compound, space group, system, functional, calculated Eg [eV]
PtFe6Ni7, P4/mmm, at 1.5 GPa, BEEF-vdW, 0.0
In7P6Sb, Cm, -, PBE0, 1.5